Calculated properties

alpha-Al2O3 in R-3c, Si on Al's site next to a vacancy of Al, charge +1, spin 3/2, about C3 symmetry, nucleus: O with 4 Al at 1.86 to 2.07 Å, 2.28 Å from the atom with the most spin, mean of 3 alike | HSE06 (remark: the ground state is unsure) | net p spin on the atom (in its PAW sphere) 0.134 electrons
alpha-quartz SiO₂ in P3₂21, Hᵢ-Fᵢ pair, charge -1, spin 1/2, about C1 symmetry, nucleus: O with 2 Si at 1.60 to 1.62 Å, 2.57 Å from the atom with the most spin, the lower in isotropic coupling's size of 2 such | HSE06 (remark: this charge is never the stable one) | net p spin on the atom (in its PAW sphere) 0.009 electrons